Crystal & System & Method & ⟨d$_{NN}$⟩ [Å] & Film thickness (nucleus to nucleus) [Å] & min. internuclear distance [Å] \\
\hline
(111) antifluorite K$_{2}$PtBr$_{6}$ surface & 18.3 Å film & r2SCAN & 2.723 & 14.83 & 2.482 \\